DFT results

We ran r2SCAN meta-GGA on Cu at the Σ11 (113)[1-10] STGB in fcc Rh (replacing Rh, 2.78 solute atoms per nm²) and found that its shortest Cu-Rh distance is 2.50 Å, its Bader charge of the Cu solute is 0.23 e and its expansion normal to the boundary, relative to the clean one is -0.03 Å.